rhombohedral Ru2Co2NiAl5 (space group No. 166), (11-20) surface, 8.2 Å thin film by HSE12s → WF 4.73 eV
In4AlAs3Sb2 (space group Cm) by r²SCAN → unit-cell edge length a 22.85 Å, lattice parameter b 4.378 Å, lattice constant c 6.176 Å, density 5.327 g/cc, nearest-neighbor distance averaged over all atoms 2.617 Å, lattice angle β of the conventional cell 105.6 °